With PBEsol on HSE06 geometries, we obtain for the model's 14 Si atoms bonded to three C and one O in the 4H-SiC in a stack of SiO2 on 4H-SiC(11-20) (remark: atoms' shifts narrowly missed their lab check; one small model of the interface; the frozen core made Si's shifts 12% too large in test molecules) a mean initial-state Si 2p binding-energy shift (relative to the mean line inside the 4H-SiC) of 0.14 eV, a lowest initial-state Si 2p binding-energy shift (relative to the mean line inside the 4H-SiC) of -0.13 eV and a highest initial-state Si 2p binding-energy shift (relative to the mean line inside the 4H-SiC) of 0.41 eV.
With PBEsol on HSE06 geometries, we obtain for the model's 4 Si atoms bonded to two N and two O in the amorphous SiO2 in a stack of SiO$_2$/Si(110) system with nitrogen incorporation (remark: atoms' shifts narrowly missed their lab check; one small model of the interface; the frozen core made Si's shifts 12% too large in test molecules; includes this model's interface dipole) an average initial-state Si 2p core-level shift relative to the mean binding energy inside the silicon of 1.06 eV, a min ΔE$_B$(Si 2p, initial state) relative to the Si interior mean of 0.71 eV and a highest initial-state silicon 2p binding energy minus the corresponding mean inside the Si of 1.25 eV.